Calculated properties

1. orthorhombic Ti6Zn5Sn (#65): r2SCAN net spin moment 0.00 Bohr magnetons per atom
2. monoclinic SrY2RhO6 (#14): r2SCAN net spin moment 0.00 Bohr magnetons per atom